## isolated neutral Rb–Cs atom pair, lowest-energy spin-unrestricted solution found
scalar-relativistic r2SCAN results
excess of α over β electrons at an interatomic distance of 2 Å: 0.00
excess of α over β electrons at an interatomic distance of 2.2 Å: 0.00
excess of α over β electrons at an interatomic distance of 2.4 Å: 0.00
excess of α over β electrons at an interatomic distance of 2.6 Å: 0.00
excess of α over β electrons at an interatomic distance of 2.8 Å: 0.00
excess of α over β electrons at an interatomic distance of 3 Å: 0.00

## polar orthorhombic (Pca21) HfO₂ with Sr on 3.12% of the cation sites and compensating vacancies on 1.56% of the O sites, Hf₃₁SrO₆₃ SQS (one configuration), (001) film strained biaxially by -2%, collective polarization reversal with role reversal of polar and spacer layers
DFT (PBEsol) results
remark: not checked against measurements
polarisation switching barrier: 80.1 meV per formula unit
energy of the switched state relative to the initial state, with the dopant sites unchanged: 27.3 meV per formula unit
spontaneous polarisation along c, taken as half the switched charge: 55.7 μC/cm²

## tetragonal tantalum monophosphide (TaP) [I4₁md], freestanding 0.65 nm (112) film, 6 atomic layers thick, inequivalent surfaces, Ta termination on top
PBEsol + non-self-consistent spin-orbit coupling on rescaled r2SCAN geometries results
remark: functionals differ widely on its moments
g(EF), electronic density of states per atom at the Fermi level: 0.864 states/(eV atom)

## amorphous SiO2 with 4.1 OH per nm², tetrakis(dimethylamido)hafnium adsorbed on a full inhibitor layer of benzotriazole (bound by benzotriazole + OH* → C6H4N3* + H2O; 2.1 per nm²), 1.45 nm² cell, gas at 10 Pa
transition-state theory on r2SCAN+rVV10 results
remark: not checked against measurements; one patch of a glass that a learned potential made; the slab has a lower form; with estimated vibrations
log10 of the equilibrium fractional coverage by the intact molecule at 250 °C, ignoring reactions: -7.8

## the gas-phase dissociation Zr(NH2)(NMe2) → Zr(NH2) + NMe2
PBE0-D3(BJ)//ωB97X-D3(BJ) results
remark: not checked against measurements; a ground state's spin is unsure
BDE at 0 K: 3.83 eV

## Si₀.₅Ge₀.₅(100) 2×1 with a single Cl bonded to each dimer atom, etch step (*Si)SiCl3 + *Ge-Cl → *Si-*Ge + SiCl4(g) (SiCl4 leaving, with a neighbour's Cl; once the site has reacted with 2 Cl2), 1.22 nm^2 surface supercell
transition-state theory on RPBE//r2SCAN+rVV10 results
remark: r2SCAN+rVV10 missed its lab check on barriers; includes the strain of a crowded layer; one random arrangement of the alloy
decimal logarithm of the rate constant for surmounting the barrier (s⁻¹) at T = 25 °C: 10.9
decimal logarithm of the rate constant for surmounting the barrier (s⁻¹) at T = 250 °C: 11.8
decimal logarithm of the rate constant for surmounting the barrier (s⁻¹) at T = 600 °C: 12.3

## polar orthorhombic (Pca21) Hf₀.₅Zr₀.₅O₂ with Ga on 6.25% of the cation sites and compensating vacancies on 1.56% of the O sites, polar-phase (111) in-plane lattice, ε∥ = +1%, this phase in its lowest-energy epitaxial orientation, single quasirandom Hf₁₅Zr₁₅Ga₂O₆₃ supercell
DFT (PBEsol) results
remark: not checked against measurements
energy difference from the polar Pca2_1 film, E − E_film(Pca2_1): 0.0 meV per formula unit

## the reaction SiCH3* + H* → CH4* + Si* on Si-terminated C49-TiSi2(021) (axes a < c < b)
r2SCAN+rVV10//rev-vdW-DF2 results
remark: the same calculation in rev-vdW-DF2 missed its lab check
Ea relative to separately adsorbed reactants: 2.25 eV